| Formula | System | Functional | Remark | Share of sites most stable in charge state +1 [%] |
|---|---|---|---|---|
| interstitial H in amorphous In-Mg oxide (In:Mg = 5:1) | 18 sampled sites that can trap electrons, Fermi level at the conduction band minimum | DD-PBE0 | a learned potential made the glass; not checked against measurements | 100 |